| Formula | Space group | System | Functional | Remark | Result |
|---|---|---|---|---|---|
| Mg5Y | - | (101) film, about 13 Å thick ({301} on the underlying tetragonal axes), with Ag for the outermost Mg | r2SCAN meta-GGA | - | workfunction 3.76 eV |
| hexagonal Cu2Ca2AsSb | P-6m2, hexagonal | neutral Cu vacancy (next to 3 As), calculated in a cell of 24 atoms | r2SCAN meta-GGA | - | electronic DOS in a window of about ±0.4 eV centered on the Fermi energy 0.143 states/eV per atom |
| orthorhombic ZnK2Ge2O6 | C222_1, orthorhombic | substitutional In impurity at the Zn site, 1 of 4 replaced | DFT (PBEsol) | - | substitution energy 1.38 eV |
| AgCu7 | Cmmm | In substituting for Ag, 1 in 4 | r2SCAN meta-GGA | - | electronic DOS in a window of about ±0.4 eV centered on the Fermi energy 0.287 states/eV per atom |
| orthorhombic AlPt4Sc2Si | Amm2, orthorhombic | substitutional Zn impurity at the Pt site (next to 2 Al, 4 Pt, 4 Sc and 1 Si), 1 of 24 replaced | HSE06 hybrid DFT | - | electronic DOS in a window of about ±0.4 eV centered on the Fermi energy 0.219 states/eV per atom |
| orthorhombic Pt4Ni4Nb3Ta | Pmm2, orthorhombic | - | DFT (PBEsol) | - | mean interatomic distance between tantalum and its 12 nearest neighbouring atoms 2.703 Å |
| monoclinic Al4In4P5Sb3 | Pm, monoclinic | substitutional S impurity at the P site (site 4 of 5), 1 of 10 replaced | PET-OMat-S (machine-learned potential) | - | substitution energy -0.28 eV |
| rhombohedral cadmium dibromide | R-3m, rhombohedral | freestanding sheet, 4L | r2SCAN+rVV10 | - | ionization potential 7.56 eV |
| hexagonal CaBaAs2 (11-20) surface | P-6m2, hexagonal | film 14.2 angstroms in thickness | DFT (PBEsol) | - | workfunction 2.72 eV |
| monoclinic SnSi3C | Cm, monoclinic | - | BLYP | doubtful: it includes the strain energy of another functional's geometry | ΔHf 0.44 eV/atom |
| tetragonal GaAgSc2 | P4/mmm, tetragonal | substitutional Sn impurity at the Ga site, 1 of 8 replaced | DFT (PBEsol) | - | electronic DOS in a window of about ±0.4 eV centered on the Fermi energy 0.771 states/eV per atom |
| SrZnBiF | P4/nmm | Se substituting for Bi, 1 in 8 | PET-OMat-S (machine-learned potential) | - | substitution energy -1.11 eV |
| monoclinic TiNb2HfO8 | Pm, monoclinic | substitutional N impurity at the O site (site 4 of 8), 1 of 16 replaced | DFT (PBEsol) | - | electronic DOS in a window of about ±0.4 eV centered on the Fermi energy 0.196 states/eV per atom |
| trigonal AlGa7N5P3 | P3m1, trigonal | - | r2SCAN+D3(BJ) | - | electronic DOS in a window of about ±0.4 eV centered on the Fermi energy 0.040 states/eV per atom |
| Ti5NbRu6 | Immm | neutral Ti-on-Ru antisite (next to 1 Nb and 7 Ti), 24-atom cell, from the pure elements | HSE06 hybrid DFT | doubtful: it includes the strain energy of another functional's geometry | formation enthalpy 2.05 eV |
| NbMoNi14 | P4/mmm | Zn substituting for Ni (site 2 of 5), 1 in 28 | DFT (PBEsol) | - | electronic DOS in a window of about ±0.4 eV centered on the Fermi energy 1.243 states/eV per atom; spin polarisation of the electronic states near the Fermi level -13.55 %; net spin magnetisation per cell 2.554 Bohr magnetons; maximum site-projected spin moment 0.488 Bohr magnetons |